Calculated properties

- amorphous InGaZnO4 quenched at 270 K/ps, O atom (bonded to 3 In and 2 Zn; 3.64 Å from the defect) at interstitial H (charge +1; as a hydroxyl; nearest metals Zn at 2.4 Å, Zn at 2.5 Å, Ga at 2.6 Å, In at 2.8 Å and Zn at 2.8 Å): HSE06 on r2SCAN geometries (remark: such values missed their lab check; a learned potential made the glass; includes a lasting rearrangement of the glass) ¹⁷O quadrupole coupling constant (C_Q) 1.84 MHz